Calculated properties

Rh2Se3 (R-3c) | DFT-r2SCAN | density of electronic states at εF: 0.055 per eV per atom
orthorhombic Al2NiSi2 (Immm, #71) | DFT-r2SCAN | density of electronic states at εF: 0.23 per eV per atom
Pd2Pt5Al (I4/mmm) | DFT-r2SCAN | density of electronic states at εF: 0.87 per eV per atom
monoclinic Ag9BaPd3 (C2/m, #12) | DFT-r2SCAN | density of electronic states at εF: 0.29 per eV per atom
orthorhombic Ge2PtTm (Immm, #71) | DFT-r2SCAN | density of electronic states at εF: 0.26 per eV per atom
tetragonal CuRh3Si4Y2 (P-4m2, #115) | DFT-r2SCAN | density of electronic states at εF: 0.51 per eV per atom
hexagonal Na5Np3O12 (P-62m, #189) | r2SCAN+U | density of electronic states at εF: 0.36 per eV per atom
Pd2CuZn (P4/mmm) | DFT-r2SCAN | density of electronic states at εF: 0.18 per eV per atom